DFT results

We ran DFT (r2SCAN) on the magnesium mercury telluride MgHg4Te5 (I-4, tetragonal) and found that its ΔEf is -0.37 eV per atom. When the (10-10) surface of RbLiCrO4 (P31c) (no spin) is calculated with DFT (r2SCAN), the surface energy is 0.38 J/m2. We ran Meep, on r2SCAN with the gap of HSE06 on chalcopyrite copper gallium telluride and found that its WGP extinction ratio at λ = 365 nm is 19.3 dB and its TM transmittance of the wire grid at 365 nm is 71 %. When the barium bismuth oxide Ba5Bi2O2 (Ima2, orthorhombic) is calculated with DFT (r2SCAN), the electronic part of the relative permittivity at the r²SCAN level is 7.54. We ran DFT (r2SCAN) on MgZnGa2 intermetallic (P4/mmm, tetragonal) and found that its net magnetic moment μ is 0.00 Bohr magnetons per atom. When AcIn4 intermetallic (Imma, orthorhombic) is calculated with G0W0 from r2SCAN, the hot-electron lifetime at 2 eV (G0W0) is 11.5 fs, the hot-electron inelastic mean free path at 2 eV calculated with G0W0 is 8.6 nm, the hot-electron inelastic mean free path at 5 eV calculated with G0W0 is 1.2 nm, the G0W0 quasiparticle lifetime of holes 2 eV below the Fermi level is 7.6 fs and the inelastic scattering length of holes at 2 eV in the G0W0 approximation is 4.3 nm. When a (110)-oriented surface of MgNiIn4 intermetallic (I4/mcm, tetragonal) (ISPIN = 1) is calculated with r2SCAN+rVV10, the work function Φ is 4.01 eV. We ran r2SCAN+U on K2Ni3Ge5O14 (P-1) and found that its net magnetic moment μ is 0.00 Bohr magnetons per atom. When Ba3SrMg2Si4O14 (Cm, monoclinic) is calculated with Boltzmann equation in r2SCAN, the relative coherence contribution to the lattice thermal conductivity at 300 K (r2SCAN) is 17.22 %, the ratio of maximum to minimum directional lattice thermal conductivity at 300 K from the Boltzmann transport equation with the r2SCAN functional is 1.44, the lowest principal lattice thermal conductivity at 300 K from the phonon Boltzmann equation with r2SCAN force constants is 2.14 W/m·K, the mean relative phonon linewidth at 300 K (r2SCAN) is 2.3 % and the orientation-averaged phonon thermal conductivity at 300 K from r²SCAN Boltzmann transport calculations is 2.72 W/m·K. We ran perturbation theory (r2SCAN) on the calcium aluminum phosphide CaAl2P2 (P63/mmc, hexagonal) and found that its electronic contribution to the dielectric constant as entered in AMSET is 9.1. We ran strained cells' levels (r2SCAN, without spin-orbit coupling) on SbSe2 (Cmc21, orthorhombic) and found that its electron DP constant is 1.9 eV. When NiAs-type barium oxide (11-24) is calculated with DFT (r2SCAN), the surface energy is 0.63 J/m2.